We ran HSE06 ΔSCF on r2SCAN geometries on a Cl_Se-V_Zn pair in zinc-blende ZnSe [F-43m] (charge -1, atom: Se with 3 Zn at 2.38 to 2.40 Å, 2.3 Å from the defect) (remark: such values missed their lab check, which had only other elements) and found that its core-level Se 3d binding-energy shift (relative to the perfect crystal) is -1.08 eV.